DFT results

Ag1 La5 Te4 in Immm by r2SCAN+rVV10 → reflectance (450 nm) 23 %, reflectance (550 nm) 19 %, reflectance (633 nm) 26 %, reflectance (650 nm) 28 %
Ru2NbGe in I4/mmm by r²SCAN → reflectance (450 nm) 61 %, reflectance (550 nm) 57 %, reflectance (633 nm) 53 %, reflectance (650 nm) 53 %
Ni1 Zr1 in Pnma by r²SCAN → reflectance (450 nm) 52 %, reflectance (550 nm) 55 %, reflectance (633 nm) 57 %, reflectance (650 nm) 56 %
In1 Rh1 Zn1 Zr1 in F-43m by r²SCAN → reflectance (450 nm) 50 %, reflectance (550 nm) 49 %, reflectance (633 nm) 47 %, reflectance (650 nm) 48 %
Li2Au in Pnma by r²SCAN → reflectance (450 nm) 59 %, reflectance (550 nm) 65 %, reflectance (633 nm) 74 %, reflectance (650 nm) 75 %
Ag2 Cs1 F7 Hg2 in I4/mmm by r²SCAN → reflectance (450 nm) 10 %, reflectance (550 nm) 10 %, reflectance (633 nm) 10 %, reflectance (650 nm) 10 %
Ag1 Ga1 La1 Sc1 in F-43m by r²SCAN → reflectance (450 nm) 48 %, reflectance (550 nm) 42 %, reflectance (633 nm) 50 %, reflectance (650 nm) 52 %
Ca2 Ga1 in P-62m by r²SCAN → reflectance (450 nm) 44 %, reflectance (550 nm) 67 %, reflectance (633 nm) 72 %, reflectance (650 nm) 72 %